DFT results

an isolated pair of neutral C and Tc atoms (lowest electronic state found, spin-unrestricted) was studied in scalar-relativistic Hartree-Fock (remark: unlike r2SCAN's), where its excess of α over β electrons at an interatomic distance of 0.8 Å equals 3, its excess of α over β electrons at an interatomic distance of 1 Å equals 3, its excess of α over β electrons at an interatomic distance of 1.1 Å equals 3 and its excess of α over β electrons at an interatomic distance of 1.2 Å equals 3. Within scalar-relativistic r2SCAN, an isolated pair of neutral Hf and W atoms (lowest electronic state found, spin-unrestricted) (remark: spin-contaminated, so the true ground state's may differ) is found to have an excess of α over β electrons at an interatomic distance of 0.5 Å of 0.00 and an excess of α over β electrons at an interatomic distance of 2 Å of 2. Within scalar-relativistic LDA, a neutral Zn atom interacting with a neutral Ga atom in vacuum (lowest electronic state found, unrestricted calculation) (remark: unlike r2SCAN's) is found to have an excess of α over β electrons at an interatomic distance of 1.4 Å of 1. an isolated pair of neutral K and Sc atoms (lowest electronic state found, spin-unrestricted) was studied in scalar-relativistic PBE0 (remark: unlike r2SCAN's), where its excess of α over β electrons at an interatomic distance of 0.25 Å equals 0.00. Within scalar-relativistic r2SCAN, an isolated pair of neutral Cd and Bi atoms (lowest electronic state found, spin-unrestricted) is found to have an excess of α over β electrons at an interatomic distance of 2.8 Å of 3. Within scalar-relativistic r2SCAN, a neutral O atom interacting with a neutral P atom in vacuum (lowest electronic state found, unrestricted calculation) is found to have an excess of α over β electrons at an interatomic distance of 0.1 Å of 3, an excess of α over β electrons at an interatomic distance of 0.125 Å of 3, an excess of α over β electrons at an interatomic distance of 0.15 Å of 1, an excess of α over β electrons at an interatomic distance of 0.2 Å of 1, an excess of α over β electrons at an interatomic distance of 0.25 Å of 1 and an excess of α over β electrons at an interatomic distance of 0.3 Å of 1. a neutral Sr atom interacting with a neutral Lu atom in vacuum (lowest electronic state found, unrestricted calculation) was studied in scalar-relativistic CCSD(T) (remark: unlike r2SCAN's), where its excess of α over β electrons at an interatomic distance of 0.6 Å equals 1 and its excess of α over β electrons at an interatomic distance of 0.7 Å equals 1. a neutral Xe atom interacting with a neutral La atom in vacuum (lowest electronic state found, unrestricted calculation) was studied in scalar-relativistic r2SCAN, where its excess of α over β electrons at an interatomic distance of 3.5 Å equals 3 and its excess of α over β electrons at an interatomic distance of 3.75 Å equals 3. a neutral Sc atom interacting with a neutral Zn atom in vacuum (lowest electronic state found, unrestricted calculation) was studied in scalar-relativistic r2SCAN, where its excess of α over β electrons at an interatomic distance of 0.5 Å equals 1, its excess of α over β electrons at an interatomic distance of 0.6 Å equals 3, its excess of α over β electrons at an interatomic distance of 0.7 Å equals 3, its excess of α over β electrons at an interatomic distance of 0.8 Å equals 3, its excess of α over β electrons at an interatomic distance of 0.9 Å equals 3 and its excess of α over β electrons at an interatomic distance of 1 Å equals 3. a neutral Ti atom interacting with a neutral Au atom in vacuum (lowest electronic state found, unrestricted calculation) was studied in scalar-relativistic ωB97M-V (remark: unlike r2SCAN's), where its excess of α over β electrons at an interatomic distance of 0.35 Å equals 1. an isolated pair of neutral Ne and V atoms (lowest electronic state found, spin-unrestricted) was studied in scalar-relativistic r2SCAN, where its excess of α over β electrons at an interatomic distance of 0.9 Å equals 1, its excess of α over β electrons at an interatomic distance of 1 Å equals 1, its excess of α over β electrons at an interatomic distance of 1.1 Å equals 3, its excess of α over β electrons at an interatomic distance of 1.2 Å equals 3, its excess of α over β electrons at an interatomic distance of 1.3 Å equals 5 and its excess of α over β electrons at an interatomic distance of 1.4 Å equals 5. Within scalar-relativistic LDA, an isolated pair of neutral He and Be atoms (lowest electronic state found, spin-unrestricted) (remark: unlike r2SCAN's) is found to have an excess of α over β electrons at an interatomic distance of 0.125 Å of 0.00, an excess of α over β electrons at an interatomic distance of 0.6 Å of 0.00, an excess of α over β electrons at an interatomic distance of 0.7 Å of 0.00, an excess of α over β electrons at an interatomic distance of 0.8 Å of 0.00 and an excess of α over β electrons at an interatomic distance of 0.9 Å of 0.00. Within scalar-relativistic ωB97M-V, a neutral V atom interacting with a neutral Xe atom in vacuum (lowest electronic state found, unrestricted calculation) (remark: unlike r2SCAN's) is found to have an excess of α over β electrons at an interatomic distance of 3 Å of 3. Within scalar-relativistic ωB97M-V, a neutral Al atom interacting with a neutral La atom in vacuum (lowest electronic state found, unrestricted calculation) (remark: unlike r2SCAN's) is found to have an excess of α over β electrons at an interatomic distance of 0.25 Å of 4 and an excess of α over β electrons at an interatomic distance of 2.4 Å of 0.00. a neutral He atom interacting with a neutral Ba atom in vacuum (lowest electronic state found, unrestricted calculation) was studied in scalar-relativistic CCSD(T) (remark: unlike r2SCAN's), where its excess of α over β electrons at an interatomic distance of 0.9 Å equals 0.00, its excess of α over β electrons at an interatomic distance of 1 Å equals 0.00 and its excess of α over β electrons at an interatomic distance of 1.1 Å equals 0.00. Within scalar-relativistic LDA, a neutral N atom interacting with a neutral Cu atom in vacuum (lowest electronic state found, unrestricted calculation) (remark: unlike r2SCAN's) is found to have an excess of α over β electrons at an interatomic distance of 0.4 Å of 0.00. a neutral Ni atom interacting with a neutral Lu atom in vacuum (lowest electronic state found, unrestricted calculation) was studied in scalar-relativistic ωB97M-V (remark: unlike r2SCAN's), where its excess of α over β electrons at an interatomic distance of 0.4 Å equals 3 and its excess of α over β electrons at an interatomic distance of 0.8 Å equals 1. an isolated pair of neutral Zn and La atoms (lowest electronic state found, spin-unrestricted) was studied in scalar-relativistic r2SCAN, where its excess of α over β electrons at an interatomic distance of 1.3 Å equals 1, its excess of α over β electrons at an interatomic distance of 1.4 Å equals 1, its excess of α over β electrons at an interatomic distance of 1.5 Å equals 1, its excess of α over β electrons at an interatomic distance of 1.6 Å equals 1, its excess of α over β electrons at an interatomic distance of 1.8 Å equals 1 and its excess of α over β electrons at an interatomic distance of 2 Å equals 3. an isolated pair of neutral Al and Pb atoms (lowest electronic state found, spin-unrestricted) was studied in scalar-relativistic r2SCAN, where its excess of α over β electrons at an interatomic distance of 2 Å equals 1, its excess of α over β electrons at an interatomic distance of 2.2 Å equals 3 and its excess of α over β electrons at an interatomic distance of 2.4 Å equals 3. a neutral C atom interacting with a neutral S atom in vacuum (lowest electronic state found, unrestricted calculation) was studied in scalar-relativistic r2SCAN, where its excess of α over β electrons at an interatomic distance of 0.35 Å equals 2, its excess of α over β electrons at an interatomic distance of 0.4 Å equals 2, its excess of α over β electrons at an interatomic distance of 0.45 Å equals 2, its excess of α over β electrons at an interatomic distance of 0.5 Å equals 2, its excess of α over β electrons at an interatomic distance of 0.6 Å equals 2 and its excess of α over β electrons at an interatomic distance of 0.7 Å equals 2. an isolated pair of neutral Al and Br atoms (lowest electronic state found, spin-unrestricted) was studied in scalar-relativistic r2SCAN, where its excess of α over β electrons at an interatomic distance of 0.2 Å equals 2, its excess of α over β electrons at an interatomic distance of 0.25 Å equals 2, its excess of α over β electrons at an interatomic distance of 0.3 Å equals 4, its excess of α over β electrons at an interatomic distance of 0.35 Å equals 2, its excess of α over β electrons at an interatomic distance of 0.4 Å equals 2 and its excess of α over β electrons at an interatomic distance of 0.6 Å equals 2. Within scalar-relativistic r2SCAN, a neutral Be atom interacting with a neutral Lu atom in vacuum (lowest electronic state found, unrestricted calculation) is found to have an excess of α over β electrons at an interatomic distance of 1 Å of 1, an excess of α over β electrons at an interatomic distance of 1.1 Å of 1, an excess of α over β electrons at an interatomic distance of 1.2 Å of 1, an excess of α over β electrons at an interatomic distance of 1.3 Å of 1, an excess of α over β electrons at an interatomic distance of 1.4 Å of 1 and an excess of α over β electrons at an interatomic distance of 1.5 Å of 1. a neutral V atom interacting with a neutral Mn atom in vacuum (lowest electronic state found, unrestricted calculation) was studied in scalar-relativistic CCSD(T) (remark: unlike r2SCAN's), where its excess of α over β electrons at an interatomic distance of 0.5 Å equals 0.00. an isolated neutral Sc–Sc atom pair (lowest electronic state found, unrestricted calculation) was studied in scalar-relativistic LDA (remark: unlike r2SCAN's), where its excess of α over β electrons at an interatomic distance of 0.9 Å equals 2, its excess of α over β electrons at an interatomic distance of 1.4 Å equals 0.00, its excess of α over β electrons at an interatomic distance of 1.5 Å equals 0.00, its excess of α over β electrons at an interatomic distance of 1.6 Å equals 0.00, its excess of α over β electrons at an interatomic distance of 2 Å equals 0.00 and its excess of α over β electrons at an interatomic distance of 2.2 Å equals 2.